Simulation summary

According to r²SCAN, vacancy-mediated zinc diffusion in TiC in Fm-3m (replacing carbon, with a carbon-site vacancy as its partner) has a local magnetic moment on Zn in the most stable configuration of 0.0 μB, a defect-induced volume change upon relaxation, lowest-energy state of 11.8 Å³, a d_min(Zn-Ti) in the lowest-energy configuration of 2.38 angstrom and a d_min(Zn-C) in the lowest-energy configuration of 3.04 angstrom.